Computed values

Cd1 Cu4 O6 Sr1 in Pmm2 | r2SCAN (remark: doubtful: the cell and its end members may not have kept one structure) | energy relative to the composition-weighted average of SrCu₂O₃ and CdCu₂O₃ in their Pmmn forms 7.822 meV/atom